PdSrBaO3 in C2/m, monoclinic, positive charge carriers (holes) by r²SCAN+SOC (remark: The undoped crystal's own electrons and holes change the coefficient by 10 μV/K or more up to 10¹⁹ per cm³ at 600 K and up to 10²⁰ at 900 K, and the second set's often at heavier doping and lower temperature too. Those values, of which some even have their sign reversed, hang on the gap, and on giving electrons and holes the same relaxation time. r2SCAN usually makes a gap too narrow. HSE06 gives these bands a gap of 2.01 eV) -> 900 K Seebeck coefficient when doped to 1e+18 carriers per cubic centimeter -264 μV K⁻¹, 900 K Seebeck coefficient when doped to 1e+19 carriers per cubic centimeter -198 μV K⁻¹, 900 K Seebeck coefficient when doped to 1e+20 carriers per cubic centimeter 282 μV K⁻¹, 900 K Seebeck coefficient when doped to 1e+21 carriers per cubic centimeter 214 μV K⁻¹
Ga3LaCaOS6 in P21, monoclinic by DFT (r2SCAN) -> total (electronic + ionic) dielectric constant 11